Calculated properties

| formula | space group | functional | remark | result |
|---|---|---|---|---|
| In1 Lu3 Ru2(001) surface | Cmcm, orthorhombic | r²SCAN+rVV10 | - | surface energy 1.7 J/m² |
| Pb1 Sb3 Y4 | I4/mmm, tetragonal | r²SCAN+rVV10 | - | volume 30 Å³ per atom |
| Cr3Si-type V3Ni(100) surface | - | r2SCAN meta-GGA | - | work function 4.1 eV |
| Ca1 O32 S1 Sc7 V7(110) surface | I222, orthorhombic | r2SCAN meta-GGA | - | surface energy 0.6 J/m² |
| S6 V5 | P-31c, trigonal | r2SCAN meta-GGA | the magnetic order is undecided | largest atomic moment 2.11 μB; magnetisation 0.13 T; lead of parallel spins over the best other order -139 meV per magnetic atom |
| cadmium chloride (CdCl2) | P-3m1, trigonal | HSE06+D3 | - | net moment 0.0 μB per atom |
| ordered Hf0.25Ti0.75N | Cmmm, orthorhombic | r2SCAN meta-GGA | - | volume 10 Å³ per atom |
| Fe1 P1 Sc1 | Pnma, orthorhombic | r2SCAN meta-GGA | - | largest atomic moment 2.44 μB; magnetisation 0.54 T; size of the spin polarisation at Fermi level 69 %; lead of parallel spins over the best other order 48 meV per magnetic atom |
| Ag8Mn7ThF48 | P1 | r²SCAN+U | - | net moment 0.2 μB per atom |
| La3 Pd17 Sr4 | P-43m, cubic | r2SCAN meta-GGA | - | volume 20 Å³ per atom |
| chromatite (calcium chromate) | - | r²SCAN+rVV10 | - | mean surface energy of the equilibrium shape 0.59 J/m²; share of the equilibrium shape on its main form of face 59 %; flatness of the equilibrium shape 1; elongation of the equilibrium shape 1.57; sphericity of the equilibrium shape 0.86; formation energy of a 5 nm particle -2.494 eV per atom |
| Cu3 Er3 Sb4 | I-43d, cubic | r2SCAN meta-GGA | - | volume 21 Å³ per atom |